Computed values

Task: estimate the GGA-PBEsol result for Ti2Mo3Ni [P3m1] (at 5 GPa).
Answer: volume per atom 15 Å^3/atom